Simulation summary

Formula  Space group  System  Functional  Remark  Result
ruthenium silicide (Ru₅Si₃)  Pbam  for T = 300 K  r2SCAN  metallic, and in good metals electrons carry most of the heat; the lattice part leaves out scattering by electrons, so may be too high  electronic contribution to the thermal conductivity at 300 K (Wiedemann–Franz law) 9.7 W/(m K); phonon thermal conductivity along the a axis 3.1 W/(m K); lattice thermal conductivity along [010] 3.6 W/(m K); c-axis phonon thermal conductivity kph 4.5 W/(m K)
strontium erbium oxide (SrEr₂O₄)  Pnma  for T = 600 K  r2SCAN  -  lattice thermal conductivity 2.8 W/(m K); isotope-pure lattice thermal conductivity (LTC) 2.8 W/(m K); phonon thermal conductivity for a grain size of 100 nm 2.3 W/(m K); phonon thermal diffusivity 1.0 mm²/s; volumetric heat capacity at constant volume 2.78 MJ/(m³ K); heat-capacity-weighted anharmonic linewidth-to-frequency ratio in percent 5.3
KHoS2  R-3m  -  r2SCAN  -  hole Fröhlich coupling constant 2.3; Frohlich parameter (electron) 2.0
ScRhF6  R-3  electrons  PBEsol on HSE06 bands  The power factor isn't converged with the carriers' mesh of wavevectors; At their thermal speed the carriers would travel less than 0.5 nm between collisions, so transport in bands, which the calculation assumes, doesn't hold  DOS effective mass including valley degeneracy at 300 K 10 m₀; 300 K effective density of states of the band 82 ×10¹⁹ per cm³; modeled Seebeck coefficient at a carrier concentration of 1 × 10¹⁸ cm⁻³ and 300 K -710 μV K⁻¹; calculated maximum power factor S²σ at T = 300 K 12 μW/(cm K²); ion-clamped dielectric constant 2.60; static dielectric constant 6.4
BaPd(IO3)4  P1  -  r2SCAN  -  centre wavenumber of the strongest Raman band 763 1/cm; percent area of the most intense Raman band 10; absolute Raman scattering efficiency of the strongest line 420 ×10⁻⁹ per cm per sr; total Raman scattering efficiency S 4300 ×10⁻⁹ per cm per sr; directionally averaged high-frequency permittivity 3.88
MgSb₂Te₄  R3̄m  positive charge carriers (holes)  HSE06 + spin-orbit coupling  -  thermoelectric power at 900 K and a carrier density of 1e+18 cm⁻³ -55 μV K⁻¹; thermoelectric power at 900 K and a carrier density of 1e+19 cm⁻³ 314 μV K⁻¹; thermoelectric power at 900 K and a carrier density of 1e+20 cm⁻³ 201 μV K⁻¹; thermoelectric power at 900 K and a carrier density of 1e+21 cm⁻³ 141 μV K⁻¹
rubidium terbium zinc telluride (RbTbZnTe₃)  Cmcm  -  r2SCAN+rVV10  4f levels left out  E_hull 0.0 meV atom⁻¹; mass density 5.66 g cm⁻³; SOC-corrected formation energy -1.272 eV per atom
yttrium nickel oxide (Y₂Ni₂O₇)  Fd3̄m  for T = 600 K  r2SCAN+U  -  50% thermal conductivity accumulation frequency at 100 nm grain size 106 1/cm; 90% thermal conductivity accumulation frequency at 100 nm grain size 337 1/cm
strontium gallium tungsten oxide (SrGaWO₅)  C2/c  -  r2SCAN+U and HSE06  has imaginary modes  ion-clamped dielectric constant 4.88; RI 2.21; birefringence 0.634; below-gap reflectance 0.142; electronic polarizability volume 14.7 Å³ per formula unit; highest infrared-active longitudinal optical mode frequency 808 1/cm
CuBS₂  P2₁  positive charge carriers (holes)  HSE06 + spin-orbit coupling  -  thermoelectric power at 900 K and a carrier density of 1e+18 cm⁻³ 822 μV K⁻¹; thermoelectric power at 900 K and a carrier density of 1e+19 cm⁻³ 624 μV K⁻¹; thermoelectric power at 900 K and a carrier density of 1e+20 cm⁻³ 426 μV K⁻¹; thermoelectric power at 900 K and a carrier density of 1e+21 cm⁻³ 231 μV K⁻¹
L10 iron palladium  -  -  PBEsol  -  ħω_p (majority spin) 5.3 eV; majority-spin DOS at EF 0.13 per eV per atom; electron-phonon coupling strength in the majority-spin channel 0.068; spin-resolved λtr for the majority channel 0.063; ωp for minority-spin electrons 3.7 eV; Fermi-level DOS of minority-spin electrons 0.48 per eV per atom
Ge₃O₄  P4₂/mbc  for T = 600 K  r2SCAN  -  median heat-carrier speed in the most thermally conductive direction 2.7 km/s; median relaxation time τ of the heat carriers in the direction of maximum thermal conductivity 9.5 ps